Simulation summary

1. GaAl2BP4 (Pm): PBE shortest P–neighbor distance in the first coordination shell 2.001 Å, longest P–neighbour distance in the first coordination sphere 2.434 Å
2. Ga8P7Sb (Cm): PBE shortest P–neighbor distance in the first coordination shell 2.337 Å, longest P–neighbour distance in the first coordination sphere 2.447 Å
3. In4AlGa3N7P (Pm): PBE shortest P–neighbor distance in the first coordination shell 2.281 Å, longest P–neighbour distance in the first coordination sphere 2.468 Å
4. TaNb3P4 (C2): PBEsol shortest P–neighbor distance in the first coordination shell 2.512 Å, longest P–neighbour distance in the first coordination sphere 2.525 Å
5. B8N7P (Pm): PBEsol shortest P–neighbor distance in the first coordination shell 1.768 Å, longest P–neighbour distance in the first coordination sphere 1.844 Å
6. ordered In0.5Al0.5P0.25As0.75 (Cm): PBEsol shortest P–neighbor distance in the first coordination shell 2.416 Å, longest P–neighbour distance in the first coordination sphere 2.560 Å
7. Ta3Nb3As2P4 (Cm): PBE shortest P–neighbor distance in the first coordination shell 2.527 Å, longest P–neighbour distance in the first coordination sphere 2.575 Å
8. ordered InP0.5As0.5 (Cm): PBE shortest P–neighbor distance in the first coordination shell 2.582 Å, longest P–neighbour distance in the first coordination sphere 2.616 Å